{"compound": "α-cristobalite SiO2(101) surface with 4.9 single silanol groups/nm²", "system": "reaction O-Si(SiCl3)Cl2* + OH → O-Si(SiCl3)Cl(OH)* + Cl (ligand's substitution by a radical; following O-H* + Si2Cl6 → O-Si(SiCl3)Cl2* + HCl; the grafted Si is bonded to one O of the surface; SiCl3 = trichlorosilyl), simulation box cross-sectional area: 1.63 nm2", "method": "r²SCAN+rVV10", "new Si-O bond length in the product [Å]": 1.62}
{"compound": "substitutionally Ta-doped Zn2SnO4 (P4122) (12.5% of Sn sites, 1.5×10²¹ cm⁻³)", "system": "periodic charge-neutral doping, pristine r2SCAN lattice constants, SOC not included", "method": "LAK on r²SCAN geometries", "remark": "not checked against measurements", "mean E − E_VBM of the Ta d level in the CB [eV]": 4.51, "lower edge of the resonant Ta d level in the CB with respect to the VBM [eV]": 4.10, "E_top − E_VBM for the Ta d level in the conduction band [eV]": 5.02, "proportion of states occupied in the conduction-band Ta d level [%]": 0.0, "Ta character of the Ta d level in the conduction band [%]": 64}
{"compound": "reaction 3 MoI4(g) + 2 SiH3N(CH3)2(g) → Mo3Si(s) + SiI4(g) + 2 CH3NCH2(g) + 8 HI(g)", "method": "r²SCAN+rVV10//rev-vdW-DF2", "remark": "this method missed its lab check, putting depositions too far uphill", "reaction energy (electronic) [eV]": 3.03, "free energy of reaction, ΔG_r, at 200 °C and a partial pressure of 1 bar for each gas [eV]": -1.02, "free energy of reaction, ΔG_r, at 300 °C and a partial pressure of 1 bar for each gas [eV]": -1.72, "free energy of reaction, ΔG_r, at 400 °C and a partial pressure of 1 bar for each gas [eV]": -2.43}
{"compound": "amorphous mixed oxide of indium, gallium and zinc in the atomic proportions 2:1:3", "system": "In atom (bonded to 6 O; 3.84 Å from the defect) at interstitial H (charge +1; as a hydroxyl; nearest metals In at 2.5 Å, Zn at 2.6 Å, In at 2.6 Å, Zn at 2.7 Å and Zn at 2.8 Å)", "method": "HSE06 on r²SCAN geometries", "remark": "such values missed their lab check, which had only other elements; a learned potential made the glass", "indium-115 quadrupolar coupling C_Q [MHz]": 195}
{"compound": "gaseous NH2F", "system": "name: fluoroamine", "method": "binary-encounter-Bethe (BEB) theory on Hartree-Fock orbitals with an ωB97M-V threshold", "remark": "this method missed its lab check", "total electron ionization (EI) cross-section maximum [Å²]": 3.55}
{"compound": "oxidation of the Si-C bond in the SiC-or-SiCO model cluster SiF3-CH2SiH3 by H2O2 in the presence of F⁻ in water", "system": "multi-step oxidation pathway, 3 extra explicit waters, 1 mol L⁻¹ pre-associated etchant", "method": "LC-ωPBE-D3(BJ)/SMD//B3LYP-D4", "remark": "this method missed its lab check; no saddle was found, so a constrained structure stands in for it; in ωB97M-V/SMD it lies below a neighboring minimum, so is no barrier from that side", "ΔG‡(TS1) vs. separated reactants (Si–F formation, 25 °C) [kJ mol⁻¹]": 21.1}
{"compound": "the aqueous cleavage of the Si-O bond of SiF3-OAl(OH)2(H2O) (a cluster model of a silicate of Al) by H3PO4", "system": "3 further explicit waters, etchant at 1 mol/L, associative path", "method": "PBE0-D3(BJ)/SMD//B3LYP-D4", "remark": "this method missed its lab check; the metal has fewer neighbors than in many solids, so may react far more easily than its film; the metal may hold too few waters; forms with a further bridge, which can be much lower, were left out", "ΔG‡(25 °C, largest rise from reactants or any earlier minimum) [kJ mol⁻¹]": 43.3, "decadic logarithm of the Eyring–Polanyi rate per bond in s⁻¹ at 25 °C with etchant at 1 mol dm⁻³": 5.2}
{"compound": "polar Pca2₁ phase of HfO2 with 9.38 cat.% La and 9.38 cat.% V", "system": "stress-free, Hf26La3V3O64 SQS supercell, one configuration", "method": "r²SCAN+rVV10", "remark": "the polar phase is strongly distorted", "ρ [g cm⁻³]": 9.368, "effective polar vibrational mode frequency [cm-1]": 258}